Calculated properties

HSE06 gives a copper substitutional on boron in BN (F$\bar{4}$3m, cubic) (charge 0, spin 1, about C2v symmetry, nucleus: B with 4 N at 1.54 to 1.57 Å, 2.59 Å from the atom with the most spin, mean of 2 alike) (remark: in a test radical the isotropic part was over 25% off the all-electron value) a boron-11 hyperfine tensor eigenvalue closest to zero of -2.21 MHz, a principal ¹¹B hyperfine coupling constant with the second-largest absolute value of -5.09 MHz, a ¹¹B principal hyperfine component Azz (largest in magnitude) of -6.10 MHz and a core spin-polarisation contribution to the ¹¹B Fermi contact term of 0.44 MHz. binary-encounter-Bethe (BEB) theory on G0W0 levels//ωB97X-D3(BJ) gives gaseous GeH3(hmds) (name: (bis(trimethylsilyl)amino)germane) (remark: not checked against measurements) a total ionization cross section at an incident electron energy of 10 eV of 0.151 Å², a total ionization cross section at an incident electron energy of 12 eV of 1.04 Å², a total ionization cross section at an incident electron energy of 15 eV of 4.63 Å², a total ionization cross section at an incident electron energy of 20 eV of 12.8 Å², a total ionization cross section at an incident electron energy of 30 eV of 23.9 Å² and a total ionization cross section at an incident electron energy of 50 eV of 31.9 Å². r²SCAN gives a Ga atom (bonded to 4 O; 3.59 Å from the defect) at interstitial H (charge -1; as H on metal; nearest metals Zn at 1.7 Å, In at 2.0 Å, In at 2.8 Å, Zn at 3.1 Å and Ga at 3.4 Å) in amorphous mixed oxide of indium, gallium and zinc in the atomic proportions 1:1:2 (remark: not checked against measurements; a learned potential made the glass; usually not the lowest form at this charge; without the cell's charged background, about 0.2 eV higher per unit of positive charge; with the core hole its sign may differ) an initial-state gallium 1s core-electron binding energy minus its mean value in the film without defects of -0.39 eV and an initial-state contribution to the Ga 1s binding energy shift, referenced to the same atom with no defect present of -0.10 eV. r2SCAN+rVV10 predicts that one H atom on free-standing graphene with a single C vacancy whose 3 rim atoms are replaced by N (remark: r2SCAN+rVV10 missed the one such barrier measured; the atom falls into the opening, which then holds it; leaving the opening costs more) has a ΔE‡ for passage through the sheet (from the landing site) of 0.00 eV. LC-ωPBE-D3(BJ)/SMD//B3LYP-D4 gives Si-O bond breaking by HF₂⁻(aq) in SiGe modeled as a SiH₂(GeH₃)-OH cluster (3 added explicit waters, c(etchant) = 1 mol/L, along the associative path) (remark: this method missed its lab check; no saddle was found, so a constrained structure stands in for it) a ΔG_TS1 relative to the sum of the isolated reactants (Si–F bond making, T = 25 °C) of 51.5 kJ mol⁻¹ and a Gibbs free energy of TS3 (Si-O bond cleavage) relative to the separated reactants at 25 °C of 36.0 kJ mol⁻¹. HSE06//r2SCAN+rVV10 gives a single Cr adatom on bare GaN(10-10) (remark: the same calculation in r2SCAN+rVV10 missed its lab check on barriers; the adatom is metastable, as it's lower once it enters or rearranges the surface; assumes that the spin changes freely along the path) a ΔE_hop, easy direction of 0.497 eV and a hopping diffusion barrier E_hop along the next-easiest direction after the easiest of 1.221 eV. CCSD(T)//ωB97X-D3(BJ) predicts that the gas-phase dissociative electron attachment e⁻ + Mn(NH2)(CO)3 → Mn(CO)3 + NH2⁻ (remark: not checked against measurements; some of this molecule's thresholds have a large triples correction; spin-contaminated) has a minimum energy thermochemically required for the reaction at 0 K of 3.10 eV. DD-PBE0 on HSE06 geometries predicts that an indium–aluminum defect pair (InHf–AlHf) in m-HfO₂ (charge -1, spin 1/2, about C1 symmetry, nucleus: Hf with 7 O at 2.04 to 2.25 Å, 6.69 Å from the atom with the most spin) (remark: this charge is never the stable one; the isotropic part lacks core polarization) has a Hf-177 isotropic HFCC of 1.39 MHz and a ¹⁷⁷Hf anisotropic hyperfine parameter b (A∥ = a + 2b) of 0.20 MHz. r2SCAN+rVV10 on r2SCAN geometries predicts that an extra Ti atom in amorphous In2O3 (Fermi level at mid-gap) (remark: not checked against measurements; a learned potential made the glass; the cell was lower at charge +3, which isn't counted) has a preferred charge state of 4 e. r²SCAN predicts that an In atom (with a share of the trapped electrons; neighbours O at 2.12, 2.22 and 2.26 Å; nearest metal Zn at 3.05 Å; 1.47 Å from the defect) at an O vacancy with one H 2.8 Å away (charge -1; as H on metal; the missing O was bonded to 2 In, 1 Ga and 1 Zn; the metals nearest to the vacant site are In at 1.5 Å, In at 2.1 Å, Zn at 2.2 Å, Ga at 2.2 Å and Ga at 3.4 Å) in amorphous mixed oxide of indium, gallium and zinc in the atomic proportions 3:1:2 (remark: such values missed their lab check, which had only other elements; a learned potential made the glass; metals trap two of the electrons, and in HSE06 such forms are almost never as stable as charge +1) has a QCC C_Q for In-115 of -295 MHz and a quadrupolar asymmetry parameter ηQ of 0.50. PBEsol predicts that the band of the antisymmetric deformation of GeH3 bonded to Si (2 modes per cell) at the reacting site after the step GeH4(g) → GeH3* + H* (at the two atoms of one dimer (bare Si and bare Si)) on clean Si0.5Ge0.5(001)-2×1 (2.5 nm² cell) (remark: not checked against measurements; the product may have lower forms) has an IR intensity per cell with the field normal to the surface of 1.1 km/mol. LC-ωPBE-D3(BJ)/SMD//B3LYP-D4 gives Ge-H bond oxidation by H₂O₂ with NH₃ in aqueous solution, GeH(SiH₃)₂-H cluster model of SiGe (concerted oxidation pathway, 3 extra explicit waters, 1 mol L⁻¹ pre-associated etchant) (remark: this method missed its lab check; the change with temperature is unreliable; B3LYP-D4 and ωB97M-V disagree, so the saddle may be misplaced; ωB97M-V's barriers for Ge and SiGe are far above those from measured etch rates) a log10(k_Eyring/s⁻¹) per bond at 80 °C with 1 mol/L pre-associated etchant of -14.2. r²SCAN predicts that an O atom (neighbours Ga at 1.87 Å (which has 5 O), Zn at 1.91 Å (4 O), In at 2.07 Å (6 O); 2.4 Å from the defect) at an O vacancy holding one H (charge +1; as H on metal; the missing O was bonded to 1 In and 2 Ga; nearest metals Ga at 1.9 Å, Ga at 2.2 Å, In at 2.8 Å, In at 3.4 Å and In at 3.5 Å) in amorphous In-Ga-Zn oxide (In:Ga:Zn = 3:1:1) (remark: such values missed their lab check; a learned potential made the glass; the sign means little, as η is near 1) has a C_Q(¹⁷O) of 3.78 MHz and a quadrupolar asymmetry parameter ηQ of 0.84. r2SCAN+rVV10 predicts that copper at the coincidence interface joining Mo(110) to a graphene bilayer (1 solute atom/1.12 nm², supercell matching 16:22 surface cells, rotation θ = 6.2°, ε(graphene) = -0.1%, -2.6%) (remark: not checked against measurements; an idealized interface, with no sites tried inside the graphene) has a free-surface segregation energy of a solute from a substitutional site in bulk Mo to the Mo fracture surface (negative if bound) of -0.97 eV. HSE06 gives an adatom of F on free-standing puckered monolayer SnSe (remark: one charge is never the lowest in HSE06 (negative U); such values missed their lab check) a charge-state transition level (0/+1) referenced to the VBM of 0.60 eV, a donor ionization energy (0/+1) of 1.00 eV, an ε(+1/0) vs. vacuum of -4.17 eV, an acceptor ionization energy (−1/0) of 0.36 eV, a charge-state transition level (−1/0) under the CBM of 1.24 eV and an ε(0/-1) vs. vacuum of -4.41 eV. r2SCAN+rVV10 predicts that the reaction O(surface) + 2 HF(g) → 2 F(surface) + H2O(g) on fluorinated anatase TiO₂(101) (5.2 nm⁻² terminal F, 5.2 nm⁻² bridging F) after O→F exchange of 2.6 O nm⁻², 2 F per O (1.16 nm² surface cell) (remark: not checked against measurements; a rebuilt layer, which a real surface needn't reach) has a mean ΔE_rxn from zero up to this coverage of -0.79 eV and a ΔEr averaged over the coverage interval starting at 1.7 nm⁻² and ending at this coverage of -0.90 eV. rev-vdW-DF2 predicts that the reaction Si2H6* → 2 SiH3* on Co/Si-terminated CoSi(100) precovered with 1.9 (Cp) per nm² (surface cell area 1.56 nm²) (remark: this method missed its lab check on clean surfaces' barriers; it may split as it lands) has an activation energy from the adsorbed reactant of 0.56 eV. RPBE//rev-vdW-DF2 gives the reaction of adsorbed Al(CH₃)₂Cl with adsorbed ZrCl₄ to adsorbed Al(CH₃)₂Cl₂ and adsorbed ZrCl₃ on Al-terminated D0₂₃-ZrAl₃(110) (remark: the saddle is only one stage's, and another may be higher; DFT didn't follow the whole path) an activation barrier with respect to the separately adsorbed reactants of 1.04 eV. r2SCAN ΔSCF on HSE06 geometries predicts that an O atom (bonded to 2 Si at 1.61 to 1.65 Å with an angle of 134°; 3.4 Å from the defect's centre; 1.3 Å into the amorphous SiO2 from the interface) at a Ge dangling bond (backed by two Si and one Ge) (charge -1; 0.7 Å into the Si0.5Ge0.5 from the interface) in a stack of SiO₂ on fully relaxed (001) Si₀.₅Ge₀.₅ (remark: atoms' shifts narrowly missed their lab check; one small model of the interface; the alloy is an ordered stand-in) has a ΔEB(O 1s) referenced to the average line position inside the a-SiO₂ layer without the defect of -1.38 eV. DD-RSH-CAM gives a carbon-for-selenium substitution (CSe) in Mg1 Se2 Zn1 (P4̄m2) (chemically ordered alloy) (remark: this charge state isn't settled) a shortest C–Se bond length, q = +4 of 1.81 Å, a displacement of C from the lattice site in charge state +4 of 2.50 Å, a shortest C–Se bond length, q = +3 of 1.92 Å, a displacement of C from the lattice site in charge state +3 of 2.40 Å, a shortest C–Se bond length, q = +2 of 1.86 Å and a displacement of C from the lattice site in charge state +2 of 1.42 Å. HSE06 predicts that a Si vacancy near the interface of ZrO2/SiO2 on Si(001) (1.7 Å into the Si from interface 1, the upper (001) face of Si against SiO2, at a site bonded to 4 Si) (remark: one site in one model; includes a wider rearrangement of the stack; this method missed its lab check) has a 0/-1 CTL with respect to the VBM of Si of 0.65 eV, a distance of the (0/-1) trap level below EC of Si of 0.48 eV, an ε(0/-1) − E_VBM, a-SiO₂ of 4.61 eV, an Ec − E(0/-1), amorphous SiO₂ of 2.86 eV, an ε(0/-1) − E_VBM, a-ZrO₂ of 3.74 eV and an Ec − E(0/-1), amorphous ZrO₂ of 1.32 eV. DD-PBE0 on HSE06 geometries predicts that Mn on Ga's site in zinc-blende GaAs (F-43m) (charge 0, spin 2, about C3v symmetry, nucleus: Ga with 4 As at 2.45 to 2.46 Å, 4.0 Å from the atom with the most spin, mean of 3 alike) has a local spin population from Voronoi analysis of 0.004 electrons. LAK on r2SCAN geometries gives a Zn atom (bonded to 4 O; to 5 O without the defect; 3.29 Å from the defect) at an O vacancy (charge +2; the missing O was bonded to 1 In and 3 Zn; nearest metals Zn at 1.9 Å, Zn at 2.1 Å, In at 2.5 Å, Zn at 2.6 Å and Zn at 3.1 Å) in amorphous mixed oxide of indium, gallium and zinc in the atomic proportions 2:1:3 (remark: such values missed their lab check; a learned potential made the glass) a ⁶⁷Zn quadrupole coupling C_Q (eQV_zz/h) of -25.3 MHz. HSE06 predicts that Ga-vacancy defect near the interface of a pseudomorphically strained Al₀.₂₅Ga₀.₇₅N epilayer on GaN(0001) (1.0 Å into GaN from interface 1, Ga-polarity (0001) face of GaN touching Al₀.₂₅Ga₀.₇₅N, 4 bonds to N) (remark: one site in one model; this method missed its lab check) has a position of the vertical 0 → -1 level above the top of the valence band of GaN of 1.85 eV, a reorganisation energy released in charge state -1 after vertical charge transition from 0 of 0.47 eV, a position of the vertical -1 → 0 level above the top of the valence band of GaN of 0.89 eV, a reorganisation energy released in charge state 0 after vertical charge transition from -1 of 0.49 eV and a mass-weighted structural difference between the equilibrium geometries in charge states 0 and -1 of 1.7 amu^½ Å.